1. HfSiC₂ (space group R3m), pressure: 9 GPa: PET-OMat-S+D3(BJ) (machine-learned potential) volume 12 Å³/atom